When V6AuSi in Pm-3, #200 is calculated with r²SCAN (remark: doubtful: it includes the strain energy of another functional's geometry), the E_f is -0.3 eV/atom.